Task: estimate the DFT (r2SCAN) result for orthorhombic Al2In3B3P8 in P222 (+1% equibiaxial strain in (010)).
Answer: hole effective mass (harmonic mean over directions) 0.263 mₑ, strain-induced change in total energy 1.832 meV per atom and mean in-plane normal stress in the tension-positive convention 1.623 GPa

Task: estimate the DFT (r2SCAN) result for rhombohedral ordered In0.2Al0.8P0.8As0.2 in R3m.
Answer: hole effective mass (harmonic mean over directions) 0.371 mₑ

Task: estimate the DFT (r2SCAN) result for UCd2O5 in C2/c (+3% biaxial strain in the (001) plane, other dimensions held).
Answer: hole effective mass (harmonic mean over directions) 2.339 mₑ, strain-induced change in total energy 20.82 meV per atom and mean in-plane normal stress in the tension-positive convention 7.225 GPa

In the lab, ZnTe (phase not stated) at ambient pressure shows a hole mass of 0.6 m_e (directional geometric average mass).
Task: estimate the DFT-PBEsol result for orthorhombic zinc telluride in Pnma (under 2 GPa).
Answer: hole effective mass (harmonic mean over directions) 0.237 mₑ

Q: What does SG4 give for tetragonal lithium hexafluorotantalate in P42/mcm?
A: The hole effective mass (harmonic mean over directions) is 3.824 mₑ.

Q: What does DFT-PBEsol give for Li2Al2SiS6 in Cc (remark: doubtful)?
A: The hole effective mass (harmonic mean over directions) is 0.886 mₑ.

Task: estimate the vdW-DF3-opt1 result for hexagonal AlGa2BN4 in P-6m2.
Answer: hole effective mass (harmonic mean over directions) 0.448 mₑ

Task: estimate the AM05 result for tetragonal Al2ScLaO6 in P4/mmm (+0.75% shear, axes [100] and [001]).
Answer: hole effective mass (harmonic mean over directions) 0.764 mₑ, strain-induced change in total energy 0.235 meV per atom and shear stress 0.991 GPa